DFT results

| compound | symmetry | system | functional | strain energy E_s [meV per atom] | stress in shear [GPa] |
|---|---|---|---|---|---|
| ZnTe | F-43m | +3% shear strain between [001] and [110] | Stillinger-Weber (force field) | 1.831 | 0.695 |